Simulation summary

With MACE-MPA-0 (machine-learned potential), we obtain for a neutral Ge-on-Pt antisite defect in tetragonal BaPtSnGe2 (space group I4mm, No. 107) (relative to the pure elements, supercell of 25 atoms) a formation energy of 1.90 eV. With GGA-PBEsol, we obtain for a neutral vacancy on the P sublattice (3-fold site) in hexagonal CrNiP (space group P-62m, No. 189) (relative to the pure elements, supercell of 27 atoms) a formation energy of 3.86 eV. Calculations on a neutral P vacancy in InB4N4P (space group R3m) (40-atom cell, from the pure elements) with WC (remark: doubtful: it includes the strain energy of another functional's geometry) yield a formation energy of 2.53 eV. With r²SCAN, we obtain for a neutral Rh-on-Ru antisite defect (site 1 of 3) in tetragonal Y4Ru3Rh (space group P4/mmm, No. 123) (relative to the pure elements, supercell of 32 atoms) a formation energy of -1.26 eV. With BEEF-vdW, we obtain for a neutral Cu vacancy in BaCu2GeS4 (space group P3121) (24-atom cell, from the pure elements) (remark: doubtful: it includes the strain energy of another functional's geometry) a formation energy of 0.72 eV. Calculations on a neutral vacancy on the Sb sublattice (site 3 of 3) in monoclinic ordered InAs0.25Sb0.75 (space group Pm, No. 6) (relative to the pure elements, supercell of 32 atoms) with r²SCAN+SOC (remark: doubtful: it includes the strain energy of another functional's geometry) yield a formation energy of 2.27 eV. With SevenNet-0+D3(BJ) (machine-learned potential), we obtain for neutral O in an interstitial position in trigonal Zn6S3Se2Te (space group P3m1, No. 156) (relative to the pure elements, supercell of 36 atoms) a formation energy of -0.65 eV. With PET-MAD-S 1.6 (machine-learned potential), we obtain for a neutral vanadium-on-W antisite defect (8-fold site) in tetragonal V4W3 (space group I4/mmm, No. 139) (35-atom cell, V-rich growth conditions) a formation energy of 0.11 eV. Calculations on a neutral vacancy on the C sublattice (site 8 of 8) in monoclinic Ta3Si5C8 (space group Pm, No. 6) (relative to the pure elements, supercell of 32 atoms) with PET-OMat-S (machine-learned potential) yield a formation energy of 0.99 eV. Calculations on a neutral vacancy on the N sublattice (site 4 of 6) in monoclinic Hf5ZrN6 (space group Cm, No. 8) (relative to the pure elements, supercell of 36 atoms) with HSE (remark: doubtful: it includes the strain energy of another functional's geometry) yield a formation energy of 3.50 eV. With r²SCAN, we obtain for a neutral Pt vacancy (site 2 of 3) in Pt5AgZn6 (space group Cmmm) (36-atom cell, from the pure elements) a formation energy of 1.51 eV. Calculations on a neutral Pt interstitial in trigonal SnPt4Se10 (space group P-3m1, No. 164) (relative to the pure elements, supercell of 45 atoms) with rev-vdW-DF2 (remark: doubtful: it includes the strain energy of another functional's geometry) yield a formation energy of 1.57 eV. Calculations on a neutral Ta interstitial in trigonal Hf3TaSe8 (space group P-3m1, No. 164) (relative to the pure elements, supercell of 36 atoms) with SOGGA11 (remark: doubtful: it includes the strain energy of another functional's geometry) yield a formation energy of 0.19 eV. Calculations on a neutral Rh-on-Hf antisite defect in tetragonal HfRh2Co (space group P4/mmm, No. 123) (relative to the pure elements, supercell of 32 atoms) with r²SCAN yield a formation energy of 3.30 eV. Calculations on a neutral Rh-on-Fe antisite in Fe2RhPd (space group P4/mmm) (32-atom cell, from the pure elements) with r²SCAN+rVV10 (remark: doubtful: it includes the strain energy of another functional's geometry) yield a formation energy of 0.38 eV. With SevenNet-l3i5 (machine-learned potential), we obtain for a neutral W-on-Ta antisite defect in tetragonal TaW4 (space group I4/m, No. 87) (25-atom cell, Ta-rich growth conditions) a formation energy of 0.59 eV. With PET-OMat-S (machine-learned potential), we obtain for a neutral vacancy on the Ir sublattice (site 2 of 3) in triclinic Ti4Ir3 (space group P-1, No. 2) (28-atom cell, Ti-rich growth conditions) a formation energy of 0.50 eV. Calculations on a neutral vacancy on the W sublattice (6-fold site) in monoclinic TaW2MoAs6 (space group Cm, No. 8) (relative to the pure elements, supercell of 30 atoms) with PET-OMAD-S (machine-learned potential) yield a formation energy of 2.05 eV. With SevenNet-0 (machine-learned potential), we obtain for a neutral Sr interstitial in trigonal SrCaSn (space group P31m, No. 157) (relative to the pure elements, supercell of 27 atoms) a formation energy of 1.79 eV. With OFR2, we obtain for a neutral Si vacancy (next to 2 Si, 2 Ti, 4 V and 3 Zr) in Zr3Ti3V4Si6 (space group Amm2) (32-atom cell, from the pure elements) (remark: doubtful: it includes the strain energy of another functional's geometry) a formation energy of 3.80 eV. With r²SCAN, we obtain for a neutral Ru-on-Zr antisite defect in tetragonal Zr2RuGa8 (space group P4/mmm, No. 123) (relative to the pure elements, supercell of 44 atoms) a formation energy of 2.88 eV. With SevenNet-l3i5 (machine-learned potential), we obtain for a neutral Tl vacancy in KTlCl2 (space group P4/mmm) (32-atom cell, from the pure elements) a formation energy of 1.23 eV. With r²SCAN, we obtain for a neutral vacancy on the Cd sublattice (site 5 of 5) in trigonal Cd5HgSeTe5 (space group P3m1, No. 156) (relative to the pure elements, supercell of 36 atoms) a formation energy of 3.04 eV. Calculations on a neutral Ca-on-Ba antisite defect in cubic BaCa3Pd (space group Pm-3m, No. 221) (relative to the pure elements, supercell of 35 atoms) with r²SCAN+SOC (remark: doubtful: it includes the strain energy of another functional's geometry) yield a formation energy of 0.01 eV.